{"compound": "interstitial H atom in the vicinity of the a-Al2O3/a-SiO2 interface", "system": "4.9 Å into the amorphous Al2O3 from interface 2, bonded to 1 O at charge +1, bonded to 2 Al at charge -1", "method": "HISS", "remark": "one site in one model; includes a wider rearrangement of the stack; not converged with the cell's size; the same calculation in HSE06 missed its lab check", "trap energy ET − EV for the +1/-1 transition, with respect to the a-Al2O3 valence band [eV]": 4.37}